Within r²SCAN, the In 3d core level of monoclinic indium germanate (reference: indium, in space group 139) is found to have a VBM-referenced binding energy (BE) of 442.59 eV, a core-electron binding energy shift (ΔCEBE) of -1.31 eV, an initial-state contribution to the core-level shift of -3.24 eV and a BE shift due to core-hole screening of 1.93 eV.
Within r²SCAN, MgZn4Se5 in P3m1 is found to have a maximum longitudinal piezoelectric coefficient e33* of 0.13 C m⁻², a piezoelectric coefficient d33 maximized over crystal orientation of 2.5 pC/N, a largest shear component of the piezoelectric strain tensor of 4.8 pC/N, a hydrostatic piezoelectric strain coefficient (magnitude) of 0.6 pC/N, a largest longitudinal open-circuit electric field per unit uniaxial stress of 31.9 mV m/N and a largest electromechanical coupling k_t² of 0.2 %.
Within r²SCAN+rVV10, SrNi(CN)4·5H2O in C2/m (remark: without LO-TO splitting) is found to have a top zone-centre optical mode of 3782 1/cm.
Pb2KBr5 in I4/mcm was studied in r²SCAN+rVV10, where its rms displacement of K along c at 298 K equals 0.175 angstrom, its rms displacement of K perpendicular to c at 298 K equals 0.193 angstrom, its rms displacement of Pb along c at 298 K equals 0.176 angstrom, its rms displacement of Pb perpendicular to c at 298 K equals 0.139 angstrom, its rms displacement of Br along c at 298 K equals 0.156 angstrom and its rms displacement of Br perpendicular to c at 298 K equals 0.147 angstrom.
Within r²SCAN, AlMgGd3S7 in P6_3 is found to have an rms displacement of S along c at 298 K of 0.087 angstrom and an rms displacement of S perpendicular to c at 298 K of 0.088 angstrom.
PtK2S2 in Immm (at 600 kelvin) was studied in r²SCAN, where its heat-carrier mean free path (median) equals 7.0 nm, its median group speed of heat-conducting phonon modes equals 2.3 km/s and its median lifetime of heat-carrying phonons equals 3.0 ps.
Within r²SCAN, BiScO3 (bismuth scandate) in R3m is found to have a max. thickness-shear k² of 41.2 %, a maximum e31,f of 1.83 C m⁻² and a largest energy harvesting figure of merit e31,f²/ε of 17.6 GPa.
Within r²SCAN with spin–orbit coupling, holes in IrLaO3 in Pnma (remark: The undoped crystal's own electrons and holes change the coefficient by 10 μV/K or more up to 10¹⁹ per cm³ at 900 K, and the second set's often at heavier doping and lower temperature too. Those values hang on the gap, and on giving electrons and holes the same relaxation time. r2SCAN usually makes a gap too narrow. HSE06 gives these bands a gap of 2.16 eV) is found to have a S (900 K, doping 1e+18 cm⁻³) of 104 uV/K, a S (900 K, doping 1e+19 cm⁻³) of 538 uV/K, a S (900 K, doping 1e+20 cm⁻³) of 374 uV/K and a S (900 K, doping 1e+21 cm⁻³) of 185 uV/K.
Ca2SrSe3 in Immm was studied in r²SCAN+rVV10 (remark: without LO-TO splitting), where its top zone-centre optical mode equals 208 1/cm.
Holes in ScYSrTe4 in P2/m was studied in HSE06 with spin–orbit coupling, where its S (900 K, doping 1e+18 cm⁻³) equals 342 uV/K, its S (900 K, doping 1e+19 cm⁻³) equals 331 uV/K, its S (900 K, doping 1e+20 cm⁻³) equals 168 uV/K and its S (900 K, doping 1e+21 cm⁻³) equals 58 uV/K.
Within r²SCAN+U, MnTaNbO6 in P42nm is found to have a formation energy of -2.91 eV per atom.
Mobile electrons in NdB3O6 (neodymium metaborate) in C2/c was studied in r²SCAN with spin–orbit coupling, where its maximum power factor per unit relaxation time (PF/τ) at 300 K equals 18 ×10¹⁰ W/(m K² s), its maximum power factor per unit relaxation time (PF/τ) at 600 K equals 29 ×10¹⁰ W/(m K² s) and its maximum power factor per unit relaxation time (PF/τ) at 900 K equals 34 ×10¹⁰ W/(m K² s).
Within r²SCAN, AlScLa2O6 in P2_1/c (at 600 kelvin) is found to have a single-grain lattice thermal conductivity κl (a axis, 100 nm grain) of 2.5 W/m-K, a lattice thermal conductivity κL of an individual 100 nm crystallite along the b axis of 2.4 W/m-K and a phonon thermal conductivity in the c direction inside one 100 nm grain of 2.2 W/m-K.
Within r²SCAN with spin–orbit coupling, holes in Zn5Rh8B4 in Cmmm (remark: The undoped crystal's own electrons and holes change the coefficient by 10 μV/K or more up to 10²¹ per cm³ at 300 K, up to 10²¹ at 600 K and up to 10²¹ at 900 K, and the second set's often at heavier doping and lower temperature too. Those values hang on the overlap, and on giving electrons and holes the same relaxation time. r2SCAN can close a real gap) is found to have a S (900 K, doping 1e+18 cm⁻³) of 9 uV/K, a S (900 K, doping 1e+19 cm⁻³) of 9 uV/K, a S (900 K, doping 1e+20 cm⁻³) of 9 uV/K and a S (900 K, doping 1e+21 cm⁻³) of 7 uV/K.
Mn2SiP4O14 in C2/c was studied in r²SCAN+U, where its constant-volume specific heat capacity at 298 K equals 0.680 J/g·K.
Sr2CuF6 in Pba2 was studied in r²SCAN (remark: has imaginary modes), where its min. phonon freq. (imag. as negative) equals -113 1/cm, its highest lattice vibrational frequency equals 554 1/cm and its frequency of the highest longitudinal optical (LO) mode at the Γ point equals 554 1/cm.